Simulation summary

HSE06, as a correction to r2SCAN+rVV10 predicts that a (001) slab of monoclinic Tl2ZrTe3 (P21/m, #11) has an ionization potential from the HSE06 hybrid functional of 3.64 eV and an E_vac − EC (HSE06) of 3.41 eV. r2SCAN+rVV10 gives monoclinic Ba2ZnIn3 (Cm, #8) a degree of elongation of the equilibrium particle shape of 1.32, a particle flatness (Wulff model) of 1.03, a ⟨γ⟩_Wulff of 0.67 J m⁻², a formation energy E_f of 5 nm NPs of -0.382 eV atom⁻¹ and a Wulff crystal sphericity of 0.90. r2SCAN+U gives triclinic NaMn2O4 (P-1, #2) a calculated density of 3.99 g/cm3 and a formation energy with respect to competing phases of 24 meV atom⁻¹. r2SCAN+rVV10 gives a (10-14) slab of hexagonal CaZrNi2As2 (P63/mmc, #194) (no spin) a work function φ of 3.81 eV. r2SCAN predicts that a neutral gallium-site vacancy (V_Ga) in monoclinic MnGa2F6 (C2/c, #15) (Ga-rich) has a defect formation enthalpy ΔHf of 3.08 eV. r2SCAN predicts that defect chalcopyrite zinc selenogallate has a calculated density of 5.10 g/cm3, a formation energy with respect to competing phases of -26 meV atom⁻¹ and an atomization energy per atom of 3.24 eV atom⁻¹. When it is measured, the density is 5.21 g/cm³ (defect chalcopyrite, structure type marked uncertain). PBEsol gives monoclinic Ti6N5 (C2/m, #12) a shear modulus of elasticity of 163 GPa and an E-modulus of 402 GPa. HSE06+D3 predicts that tetragonal CuInSiTe4 (I-4, #82) has a calculated minimum direct band gap of 1.97 eV, a calculated energy gap including spin-orbit interaction of 1.43 eV, a calculated density of 5.76 g/cm3 and a formation energy with respect to competing phases of 21 meV atom⁻¹. r2SCAN predicts that hexagonal Zr2Ni12P7 (P-6, #174) has a compression modulus of 208 GPa. r2SCAN+rVV10 gives trigonal Bi2Sn2Te5 (P-3m1, #164) a formation enthalpy of -0.25 eV atom⁻¹. r2SCAN gives tetragonal Ba2TiSi2O8 (P4bm, #100) a formation enthalpy of -3.29 eV atom⁻¹. r2SCAN predicts that triclinic Ba2PbO3 (P-1, #2) has a cell volume per atom of 22.5 Å³/atom.